{"formula": "ZnHgCd4Se6", "sg": "P3m1, #156", "xc": "HSE", "calculated minimum direct band gap [eV]": 1.055}
{"formula": "magnesium metasilicate", "sg": "Pmma, #51", "xc": "HSE06+D3(BJ)", "calculated minimum direct band gap [eV]": 6.647, "m_h* (harmonic average over directions) [m_0]": 1.940, "measured": "MgSiO3 (enstatite, Pbca): band gap 8.8 eV (300 K, normal-incidence specular reflectance)"}
{"formula": "Bi4SnSe7", "sg": "P-3m1, #164", "case": "in the SnBi4S7 lattice", "xc": "HSE", "calculated minimum direct band gap [eV]": 0.360}
{"formula": "Mg3Ba3Sb2AsH3", "sg": "R3, #146", "xc": "HISS", "calculated minimum direct band gap [eV]": 3.039, "m_h* (harmonic average over directions) [m_0]": 0.626, "VRH shear modulus G [GPa]": 26.63, "aggregate Young's modulus Y (VRH) [GPa]": 64.75, "elastic stiffness coefficient c11 [GPa]": 93.79, "elastic stiffness coefficient c12 [GPa]": 33.04}
{"formula": "ordered K0.8Li0.2I", "sg": "R-3m, #166", "xc": "HSE", "calculated minimum direct band gap [eV]": 4.812}
{"formula": "Ba2NCl", "sg": "R-3m", "xc": "EV93", "calculated minimum direct band gap [eV]": 1.425}
{"formula": "Ca2Ta2O7", "sg": "Fd-3m", "case": "-4.5% uniaxial strain along [111]", "xc": "B3LYP+SOC", "calculated minimum direct band gap [eV]": 3.920, "E(ε) − E(0) [meV atom⁻¹]": 24.19, "uniaxial stress (tension positive) [GPa]": -13.04}
{"formula": "Mg4RbAs3", "sg": "P4/mmm, #123", "xc": "TASK", "calculated minimum direct band gap [eV]": 2.404}
{"formula": "AlInAsSb", "sg": "Pmm2, #25", "case": "+2.4% [010] uniaxial strain", "xc": "HISS+SOC", "calculated minimum direct band gap [eV]": 1.019, "E(ε) − E(0) [meV atom⁻¹]": 4.441, "uniaxial stress (tension positive) [GPa]": 2.088}
{"formula": "HfPbSc2O6", "sg": "R3, #146", "xc": "HSE", "calculated minimum direct band gap [eV]": 4.301, "VRH shear modulus G [GPa]": 67.46, "aggregate Young's modulus Y (VRH) [GPa]": 176.6, "elastic stiffness coefficient c11 [GPa]": 282.0, "elastic stiffness coefficient c12 [GPa]": 137.7, "elastic stiffness coefficient c13 [GPa]": 91.34}
{"formula": "NaK2RbCl4", "sg": "P2/m, #10", "xc": "HSE12s", "calculated minimum direct band gap [eV]": 6.300}
{"formula": "TiAg4Te3S", "sg": "Cm, #8", "xc": "HSE", "calculated minimum direct band gap [eV]": 1.892}
{"formula": "Zn2Si2PAs3", "sg": "C2, #5", "case": "(001) in-plane biaxial strain of +2%", "xc": "evGW0@r2SCAN", "calculated minimum direct band gap [eV]": 1.775}
{"formula": "V2NbTaO10", "sg": "Amm2, #38", "xc": "GGA-PBEsol", "calculated minimum direct band gap [eV]": 1.619}
{"formula": "Zn2Cd4SeTe5", "sg": "P3m1", "case": "-1.5% biaxial strain in the (0001) plane", "xc": "HSE", "calculated minimum direct band gap [eV]": 1.358, "E(ε) − E(0) [meV atom⁻¹]": 3.704, "mean in-plane normal stress in the tension-positive convention [GPa]": -1.252}
{"formula": "Zn4BeSSe4", "sg": "R3m, #160", "xc": "HSE", "calculated minimum direct band gap [eV]": 2.741, "m_h* (harmonic average over directions) [m_0]": 0.345}